First-principles data

Q: What does HSE give for monoclinic Mg4Pt2Ga3 (No. 12)?
A: The calculated energy gap is 0.00 eV.

Task: estimate the r²SCAN result for Cr substituting for Nb (4-fold site) in Nb5Si3 (Fmmm) (1 in 20).
Answer: near-Fermi-level density of states (DOS, window half-width ≈ 0.4 eV) 0.387 states/eV per atom, spin polarization near EF 8.95 %, total spin magnetic moment of the cell 1.874 μB and largest atomic spin magnetic moment 2.372 μB

Task: estimate the HISS result for the (110) surface of Sc4Te4Se (C2/m) (11.3 Å film).
Answer: near-Fermi-level density of states (DOS, window half-width ≈ 0.2 eV) 0.347 states/eV per atom

Task: estimate the MACE-MPA-0 (machine-learned potential) result for Y2Fe3Al (P63/mmc).
Answer: ΔEf -0.18 eV per atom

Q: What does r²SCAN give for the neutral point defect Ga_{i} in tetragonal Sr2Au4Ga3Al (No. 115) (30-atom supercell)?
A: The near-Fermi-level density of states (DOS, window half-width ≈ 0.4 eV) is 0.379 states/eV per atom.

Task: estimate the HSE result for a barite-type barium chromate(100) slab (4.5 Å thick film).
Answer: calculated direct gap Eg,dir 4.645 eV
Measurements on bulk BaCrO4 (Pnma) find a band gap of 2.63 eV.

Task: estimate the GGA-PBEsol result for a rhombohedral Sc4Cu2ZnAl(11-20) slab (No. 166) (11.6 Å thick film).
Answer: work function 3.84 eV

Q: What does PET-OMat-S (machine-learned potential) give for the point defect Mo_{W} (next to 6 S) in orthorhombic NbW3S6Se2 (No. 44) (1 out of 6) (remark: doubtful: it includes the strain energy of another functional's geometry)?
A: The substitution energy E_sub is -0.12 eV.